DFT results

r2SCAN+rVV10 gives amorphous Ti45Hf31W15Ta9 oxide (remark: a learned potential made the glass) a mass density (ρ) of 6.33 g/cm³.
r2SCAN+rVV10 predicts that amorphous Zn$_{0.53}$Ga$_{0.35}$Hf$_{0.12}$O$_{1.295}$ (remark: a learned potential made the glass) has a mass density (ρ) of 6.074 g/cm³, a Young's modulus E of 106.627 GPa, an average cation CN of 4.583, an average bond distance of 1.972 Å and a formation energy per atom (E$_{form}$) of -2.062 eV per atom.
r2SCAN+rVV10 predicts that amorphous Si$_{0.53}$Na$_{0.26}$Al$_{0.21}$O$_{1.505}$ (remark: a learned potential made the glass) has a mass density (ρ) of 2.360 g/cm³, a Young's modulus E of 58.132 GPa, an average cation CN of 4.340, an average bond distance of 1.918 Å and a formation energy per atom (E$_{form}$) of -2.920 eV per atom.
r2SCAN gives amorphous B$_{18}$Fe$_{71}$Mo$_{11}$ (remark: a learned potential made the glass) a mass density (ρ) of 7.75 g/cm³.
r2SCAN+rVV10 gives amorphous Ta$_{0.54}$Ti$_{0.36}$Hf$_{0.1}$O$_{2.27}$ (remark: a learned potential made the glass) a mass density (ρ) of 6.70 g/cm³.
r2SCAN+rVV10 gives amorphous Ge$_{22}$Se$_{78}$ (remark: a learned potential made the glass) a mass density (ρ) of 4.185 g/cm³, a Young's modulus E of 13.141 GPa, a mean coordination number of 2.440, an average bond distance of 2.375 Å and a formation energy per atom (E$_{form}$) of -0.116 eV per atom.
r2SCAN+rVV10 predicts that amorphous Ge$_{47}$Sb$_{19}$Se$_{34}$ (remark: a learned potential made the glass) has a mass density (ρ) of 5.14 g/cm³.
r2SCAN+rVV10 gives amorphous La$_{0.83}$Hf$_{0.17}$O$_{1.585}$ (remark: a learned potential made the glass) a mass density (ρ) of 6.83 g/cm³.